Computed values

r2SCAN predicts that Zr7TaN8 in P6_3/mmc has a bulk modulus B of 270 GPa.

r2SCAN predicts that HfTaN2 in R-3m has a bulk modulus B of 316 GPa.

r2SCAN gives LaIrO3 in Pnma a bulk modulus B of 202 GPa.

r2SCAN+rVV10 gives Ag2GaAlSe4 in I-4 a bulk modulus B of 60 GPa.

r2SCAN+rVV10 gives CaZnNI in Pbca a bulk modulus B of 43 GPa.

r2SCAN+U gives Ag4MoO5 in I-4 a bulk modulus B of 37 GPa.

r2SCAN+rVV10 predicts that Be3TeSe2 in P3_1 has a bulk modulus B of 73 GPa.

r2SCAN predicts that HfTaN in P3m1 has a bulk modulus B of 245 GPa.

r2SCAN gives TiW2Re in F-43m a bulk modulus B of 285 GPa.

r2SCAN predicts that K5Fe8S10 in I4/m has a bulk modulus B of 39 GPa.

r2SCAN+rVV10 gives Li3Pb2Lu3Te8 in P2/m a bulk modulus B of 37 GPa.

r2SCAN predicts that TiNiCu2 in I4/mmm has a bulk modulus B of 176 GPa.